r²SCAN+rVV10//rev-vdW-DF2 run on reaction Ru(Me-amd)2(CO)2* → Ru(Me-amd)2(CO)* + CO* on Ru(0001) precovered with 5.7 NH per nm², 1.59 nm² cell, Me-amd: N,N'-dimethylacetamidinate (remark: the same calculation in rev-vdW-DF2 missed its lab check on clean surfaces' barriers) finished: barrier height from the adsorbed reactant to the transition state = 0.24 eV, apparent activation energy relative to the gas-phase reactant = -3.87 eV
optB88-vdW//rev-vdW-DF2 run on bond scission of adsorbed HCOOH that gives HCOO* and H* on iridium (100) (remark: the same calculation in rev-vdW-DF2 missed its lab check) finished: barrier height from the adsorbed reactant to the transition state = 0.30 eV, apparent activation energy relative to the gas-phase reactant = -0.57 eV
rev-vdW-DF2 run on reaction Ni(dmap)2* → Ni(CH3N(CH3)CH2C(CH3)O)(dmap)* + H* on Al/Ni-terminated NiAl(110) precovered with 12.2 Al per nm², 1.64 nm² cell, dmap: 1-dimethylamino-2-propoxide (remark: this method missed its lab check on clean surfaces' barriers; only an estimate, as no saddle converged; further bonds break past the saddle) finished: barrier height from the adsorbed reactant to the transition state = 1.46 eV, apparent activation energy relative to the gas-phase reactant = -0.85 eV
optB88-vdW//rev-vdW-DF2 run on N2H4* → NH2NH* + H* on acac-precovered Rh(211) (1.7 acac/nm²), 1.78 nm² cell, acac: acetylacetonate (remark: the same calculation in rev-vdW-DF2 missed its lab check on clean surfaces' barriers) finished: barrier height from the adsorbed reactant to the transition state = 0.89 eV, transition-state energy relative to the separately adsorbed products = 0.99 eV